Simulation summary

monoclinic TiTa2W2Mo4 in C2/m, No. 12, (100) surface plane, 19.2 Å film by DFT-HSE06 => theoretical VBM–CBM gap 0.0 eV
tetragonal Y4ScSe4 in I4/m, No. 87, La atom occupying an Y lattice site, 1 in 16 by PET-MAD-S 1.6 (machine-learned potential) => substitution energy -0.1 eV
Cu4Hg2Si2Te5S3 in P1 by DFT-r2SCAN => formation energy from the elements -0.2 eV atom⁻¹
rhombohedral NaN3 in R-3m, No. 166 by DFT-r2SCAN => theoretical widest DOS gap near the Fermi level EF 4.481 eV, theoretical highest occupied to lowest unoccupied eigenvalue gap 4.481 eV
SrSnS2 in P21/m, (010) surface, 4.1 Å film by DFT-PBEsol => theoretical VBM–CBM gap 1.9 eV
orthorhombic Ta2Ti3C5 in Immm, No. 71 by DFT-r2SCAN => near-Fermi-level density of states (DOS, window half-width ≈ 0.2 eV) 0.270 states/eV per atom
AgBC4N4 in P-43m, Cu substituting for B, 1 in 4 by DFT-HSE06 => substitution energy 4.3 eV
triclinic Sr3Tl6As4P2 in P-1, No. 2 by DFT-r2SCAN => average bond length from P to its 3 closest atoms 2.720 Å
orthorhombic TiVO4 in Pmma, No. 51, (110) surface plane, 4.0 Å film by DFT-HSE06 (remark: doubtful) => conduction band minimum below the vacuum level 4.2 eV
MgZrO3 in R-3, Al substituting for Mg, 1 in 8 by DFT-r2SCAN => lattice parameter a 5.324 Å, unit-cell edge length c 13.91 Å, mean distance between the dopant and its 6 nearest neighbours 1.976 Å, relative variation of the volume per atom -1.907 %
hcp Ni in P63/mmc, (10-11) surface, 7.5 Å film by DFT-PBEsol => surface energy 2.4 J m⁻²; vs measured: Ni (Fm-3m): mean surface energy = 1.94 J/m² (at melting point, in vacuum, zero creep)
monoclinic HfZrS3Se in C2/m, No. 12, sheet, 5 layers by rVV10 => cleavage energy 0.4 J m⁻²
tetragonal BaSc2Pt2 in I4/mmm, No. 139, neutral Sc antisite on the Pt site, 25-atom cell by SG4 => near-Fermi-level density of states (DOS, window half-width ≈ 0.4 eV) 0.949 states/eV per atom
stannite Cu2CdGeSe4 in I-42m, No. 121, Sn atom occupying a Ge lattice site, 1 in 8 by DFT-r2SCAN => theoretical highest occupied to lowest unoccupied eigenvalue gap 0.124 eV
Zr12PS19Te4, sheet by DFT-HSE06 => theoretical widest DOS gap near the Fermi level EF 1.357 eV, theoretical highest occupied to lowest unoccupied eigenvalue gap 0.000 eV
trigonal Ta2MoCo9 in P-3m1, No. 164 by MACE-MPA-0 (machine-learned potential) => C44 105.9 GPa, ν (Hill average) 0.280, polycrystalline longitudinal elastic wave velocity vl 5.826 km/s, transverse wave speed cT in a polycrystalline solid 3.223 km/s, ΘD (elastic) 467.1 K